InGaAsSb (No. 25), (010) plane strained biaxially by +1.5% by PET-OMat-S (machine-learned potential) → strain-induced change in total energy 3.768 meV/atom, mean in-plane stress σ$_{∥}$ (positive = tensile) 1.333 GPa
CrTi3ZrN5 (I4mm), -2.4% biaxial strain in the (001) plane by DFT (PBEsol) → N(E) within ~0.2 eV of E$_{F}$ 0.350 states/eV per atom, spin polarization ratio near the Fermi energy -11.93 %, largest local magnetic moment (spin contribution) 1.879 μ_B, strain-induced change in total energy 24.57 meV/atom, mean in-plane stress σ$_{∥}$ (positive = tensile) -17.78 GPa
tin platinum sulfide (SnPtS$_{4}$) (No. 156), (0001) plane strained biaxially by -0.8% by DFT (LDA) → calculated minimum direct energy gap 1.399 eV
wolframite-type ScNbO$_{4}$ (No. 13), (001) plane strained biaxially by -2% by rSCAN → mean atomic volume 11.5 A^3/atom
La$_{2}$Co$_{3}$Cu$_{3}$ intermetallic (No. 47), (001) plane strained biaxially by +2.4% by revPBE → calculated band-gap energy 0.00 eV
SnPb4Ge5 (I-4) by DFT (r2SCAN) → formation energy per atom 0.19 eV atom⁻¹
SrPd$_{2}$AsBi (No. 107) by DFT (PBEsol) → N(E) within ~0.2 eV of E$_{F}$ 0.406 states/eV per atom
titanium chromium nitride (Ti$_{2}$CrN$_{3}$) (No. 164) by MACE-MPA-0 (machine-learned potential) → lowest optical phonon frequency at Γ (imaginary shown as negative) 152.1 cm-1
sodium strontium arsenide (Na$_{5}$Sr$_{2}$As$_{3}$) (No. 139) by DFT (PBE) → mean atomic volume 29.0 A^3/atom
rock salt LaN by DFT (PBE) → unit-cell edge length a 5.306 Å, ρ 6.798 g/cm^3, average nearest-neighbor distance 2.653 Å; vs measured: a = 5.3 Å (NaCl type), density 6.85 g/cm³ (cubic, theoretical density)
In6P5As (C222), +2.4% biaxial strain in the (001) plane by r2SCAN+D3(BJ) → hole conductivity effective mass (directional harmonic mean) 0.115 m0
tantalum oxide (Ta$_{2}$O$_{5}$) (No. 65), (100) plane strained biaxially by +1% by PBE+rVV10L (remark: doubtful) → average electron effective mass 0.41 m0